DFT results

With r2SCAN meta-GGA, we obtain for Na2Cu2TiSe4 (C2/m) a formation energy from the elements of -0.96 eV atom⁻¹.

With r2SCAN meta-GGA, we obtain for Nb5VRh2 (P-4m2) a mean local plus induced spin moment per V atom of 0.51 μ_B.

With r2SCAN+U, we obtain for PuP4O12 (C2/m) an occupation n_6d per Pu atom of 1.4, a barycentre of the filled part of the Pu 6d band referenced to the valence band edge Ev of -4.26 eV, an occupation n_5f per Pu atom of 4.6, a barycentre of the filled part of the Pu 5f band referenced to the valence band edge Ev of -1.47 eV, an occupation n_3p per P atom of 1.1 and a barycentre of the filled part of the P 3p band referenced to the valence band edge Ev of -5.94 eV.

With r2SCAN meta-GGA, we obtain for Dy2InGe2 (P4/mbm) a Dy 5d contribution to N(EF) in states per eV per Dy atom of 0.52, an In 5s contribution to N(EF) in states per eV per In atom of 0.26, an In 5p contribution to N(EF) in states per eV per In atom of 0.21, a Ge 4s contribution to N(EF) in states per eV per Ge atom of 0.070 and a Ge 4p contribution to N(EF) in states per eV per Ge atom of 0.22.